| Formula | Symmetry | Method | Result |
|---|---|---|---|
| F4 O1 Se1 Tl2 | Cmcm | r2SCAN+rVV10 | mean Bader basin volume V_Bader of Tl 26.9 Å3; mean Bader basin volume V_Bader of Se 13.5 Å3; mean Bader basin volume V_Bader of O 14.9 Å3; mean Bader basin volume V_Bader of F 14.4 Å3 |
| As1 Ni1 Se1 | P21/c | DFT-r2SCAN | mean Bader basin volume V_Bader of Ni 11.5 Å3; mean Bader basin volume V_Bader of As 18.8 Å3; mean Bader basin volume V_Bader of Se 21.2 Å3 |
| Ir1 Mg17 Zn11 | Cm | DFT-r2SCAN | mean Bader basin volume V_Bader of Mg 7.6 Å3; mean Bader basin volume V_Bader of Ir 44.5 Å3; mean Bader basin volume V_Bader of Zn 31.6 Å3 |
| Co1 Mn1 Se3 Tl1 | P21/m | DFT-r2SCAN | mean Bader basin volume V_Bader of Tl 30.2 Å3; mean Bader basin volume V_Bader of Co 13.1 Å3; mean Bader basin volume V_Bader of Mn 12.3 Å3; mean Bader basin volume V_Bader of Se 30.9 Å3 |